Calculated properties

crystal; symmetry; case; method; lowest optical phonon at the zone centre (negative if imaginary) [cm⁻¹]
chalcopyrite copper indium telluride; -; -; WC; 43.55
nickel diselenide; #164; (0001)-plane biaxial strain: -1.2%; r2SCAN+D3(BJ); 143.3